Calculated properties

Task: estimate the result of a mean-field microkinetic model on r2SCAN+rVV10//rev-vdW-DF2 (worse than guessing on published processes) for thermal ALD of MoSi2 on Si-terminated hexagonal MoSi2(10-11) from Mo(N(CH3)2)4, then Si3H8 (doses: 10 Pa for 2 s then 100 Pa for 10 s, with 5 s purges) (remark: this model missed its lab check; growth from the precursor alone may be false; the model has no sink for the precursor's carbon, so any that stays limits growth; saturation is unsure, as dense layers rebuild the surface; unlimited, CVD-like growth from an endless supply of gas, off the film's composition, with solid MoC favoured).
Answer: net Mo GPC at 400 °C 120000 atoms/nm² and net Si GPC at 400 °C 30000 atoms/nm²

Q: What does a mean-field microkinetic model on optB88-vdW//rev-vdW-DF2 (worse than guessing on published processes) give for thermal ALD of molybdenum films on Mo(110) from Mo(C6H6)(CO)3, with NH3 as the second reactant (doses: 10 Pa for 2 s then 100 Pa for 10 s, with 5 s purges) (remark: this model missed its lab check; the model has no sink for the precursor's carbon, so any that stays limits growth; self-limited growth, with solid C favoured; the precursor alone deposits more if its residues can form a compound; growth that counts as self-limited may still rise with the dose)?
A: The net Mo GPC at 400 °C is 2.1 atoms/nm².